Calculated properties

β-Ga1.75In0.25O3/β-Al0.5In0.25Ga1.25O3 heterostructure, strained to β-Al0.5In0.25Ga1.25O3 (010) / a dielectric-dependent hybrid with spin–orbit coupling / conduction band step from β-Ga1.75In0.25O3 to β-Al0.5In0.25Ga1.25O3 0.440 eV / calculated energy gap of β-Ga1.75In0.25O3 4.82 eV / calculated energy gap of β-Al0.5In0.25Ga1.25O3 5.13 eV
In0.1875Ga0.8125As0.625Sb0.375/Al0.625Ga0.375As0.375Sb0.625 heterostructure, strained to InP (001) / HSE06 with spin–orbit coupling / conduction band step from In0.1875Ga0.8125As0.625Sb0.375 to Al0.625Ga0.375As0.375Sb0.625 0.713 eV / valence band step from Al0.625Ga0.375As0.375Sb0.625 to In0.1875Ga0.8125As0.625Sb0.375 0.119 eV / calculated energy gap of In0.1875Ga0.8125As0.625Sb0.375 0.552 eV / calculated energy gap of Al0.625Ga0.375As0.375Sb0.625 1.38 eV
GaSb0.625As0.375/In0.125Al0.75Ga0.125As heterostructure, strained to InP (001) / HSE06 with spin–orbit coupling / conduction band step from GaSb0.625As0.375 to In0.125Al0.75Ga0.125As 0.207 eV / valence band step from In0.125Al0.75Ga0.125As to GaSb0.625As0.375 0.805 eV / calculated energy gap of GaSb0.625As0.375 0.648 eV / calculated energy gap of In0.125Al0.75Ga0.125As 1.66 eV
In0.6875Ga0.3125As0.8125P0.1875/In0.3125Al0.6875As0.9375P0.0625 on InP(001) / HSE06 with spin–orbit coupling / conduction band step from In0.6875Ga0.3125As0.8125P0.1875 to In0.3125Al0.6875As0.9375P0.0625 0.826 eV / valence band step from In0.3125Al0.6875As0.9375P0.0625 to In0.6875Ga0.3125As0.8125P0.1875 0.245 eV / calculated energy gap of In0.6875Ga0.3125As0.8125P0.1875 0.660 eV / calculated energy gap of In0.3125Al0.6875As0.9375P0.0625 1.73 eV
sodium antimonate/PbTi0.5Sn0.5O3 heterostructure, strained to SrTiO3 (001) / a dielectric-dependent hybrid with spin–orbit coupling (remark: this method failed a lab check: barrier for electrons) / conduction band step from NaSbO3 to PbTi0.5Sn0.5O3 1.45 eV
In0.375Ga0.625As0.875Sb0.125/Al0.75Ga0.25As0.375Sb0.625 on InP(001) / HSE06 with spin–orbit coupling / conduction band step from In0.375Ga0.625As0.875Sb0.125 to Al0.75Ga0.25As0.375Sb0.625 0.933 eV / valence band step from Al0.75Ga0.25As0.375Sb0.625 to In0.375Ga0.625As0.875Sb0.125 -0.0255 eV / calculated energy gap of In0.375Ga0.625As0.875Sb0.125 0.502 eV / calculated energy gap of Al0.75Ga0.25As0.375Sb0.625 1.41 eV
silicon/germanium heterostructure, strained to Si0.78125Ge0.21875 (001) / HSE06 with spin–orbit coupling / conduction band step from Si to Ge 0.531 eV / valence band step from Ge to Si -0.941 eV / calculated energy gap of Si 0.979 eV / calculated energy gap of Ge 0.570 eV; vs expt.: the interface of Ge with Si (amorphous): conduction band offset 0.5 eV (Si's edge is the higher, film, a-Si/a-Ge, from optical gaps and measured zero valence offset); the interface of Si with Ge: valence band offset 0.4 eV (in size, (111) face, Si deposited on cleaved Ge(111), photoemission)
Al0.25Ga0.75As/GaAs0.8125Sb0.1875 on GaAs(001) / HSE06 with spin–orbit coupling / conduction band step from Al0.25Ga0.75As to GaAs0.8125Sb0.1875 -0.183 eV / valence band step from GaAs0.8125Sb0.1875 to Al0.25Ga0.75As -0.451 eV / calculated energy gap of Al0.25Ga0.75As 1.62 eV / calculated energy gap of GaAs0.8125Sb0.1875 0.989 eV
Ga0.4375In0.5625As/Al0.5625In0.4375As heterostructure, strained to InP (001) / HSE06 with spin–orbit coupling / conduction band step from Ga0.4375In0.5625As to Al0.5625In0.4375As 0.624 eV / valence band step from Al0.5625In0.4375As to Ga0.4375In0.5625As 0.303 eV / calculated energy gap of Ga0.4375In0.5625As 0.601 eV / calculated energy gap of Al0.5625In0.4375As 1.53 eV
ZnTe0.6875S0.3125/Mg0.0625Zn0.9375Se heterostructure, strained to GaAs (110) / HSE06 with spin–orbit coupling / conduction band step from ZnTe0.6875S0.3125 to Mg0.0625Zn0.9375Se -0.433 eV / valence band step from Mg0.0625Zn0.9375Se to ZnTe0.6875S0.3125 0.934 eV / calculated energy gap of ZnTe0.6875S0.3125 1.87 eV / calculated energy gap of Mg0.0625Zn0.9375Se 2.37 eV
In0.375Ga0.625As0.125Sb0.875/In0.375Al0.625As0.3125Sb0.6875 heterostructure, strained to GaSb (001) / HSE06 with spin–orbit coupling / conduction band step from In0.375Ga0.625As0.125Sb0.875 to In0.375Al0.625As0.3125Sb0.6875 0.495 eV / valence band step from In0.375Al0.625As0.3125Sb0.6875 to In0.375Ga0.625As0.125Sb0.875 0.424 eV / calculated energy gap of In0.375Ga0.625As0.125Sb0.875 0.300 eV / calculated energy gap of In0.375Al0.625As0.3125Sb0.6875 1.22 eV
germanium/Al0.5Ga0.5As0.5P0.5 heterostructure, strained to GaAs (110) / HSE06 with spin–orbit coupling (remark: this method failed a lab check: barrier for electrons) / conduction band step from Ge to Al0.5Ga0.5As0.5P0.5 0.204 eV
GaAs0.3125Sb0.6875/In0.25Al0.75As on In0.25Al0.75As(001) / HSE06 with spin–orbit coupling / conduction band step from GaAs0.3125Sb0.6875 to In0.25Al0.75As 0.0815 eV / valence band step from In0.25Al0.75As to GaAs0.3125Sb0.6875 1.13 eV / calculated energy gap of GaAs0.3125Sb0.6875 0.720 eV / calculated energy gap of In0.25Al0.75As 1.93 eV
InP0.0625As0.9375/Al0.5In0.5As heterostructure, strained to InAs0.5P0.5 (001) / HSE06 with spin–orbit coupling / conduction band step from InP0.0625As0.9375 to Al0.5In0.5As 0.625 eV / valence band step from Al0.5In0.5As to InP0.0625As0.9375 0.239 eV / calculated energy gap of InP0.0625As0.9375 0.375 eV / calculated energy gap of Al0.5In0.5As 1.24 eV
In0.25Ga0.75As0.8125P0.1875/gallium arsenide heterostructure, strained to GaAs (001) / HSE06 with spin–orbit coupling / conduction band step from In0.25Ga0.75As0.8125P0.1875 to GaAs 0.132 eV / valence band step from GaAs to In0.25Ga0.75As0.8125P0.1875 0.00669 eV / calculated energy gap of In0.25Ga0.75As0.8125P0.1875 1.17 eV / calculated energy gap of GaAs 1.30 eV
In0.625Al0.1875Ga0.1875As/indium phosphide heterostructure, strained to InP (001) / HSE06 with spin–orbit coupling / conduction band step from In0.625Al0.1875Ga0.1875As to InP 0.169 eV / valence band step from InP to In0.625Al0.1875Ga0.1875As 0.359 eV / calculated energy gap of In0.625Al0.1875Ga0.1875As 0.856 eV / calculated energy gap of InP 1.38 eV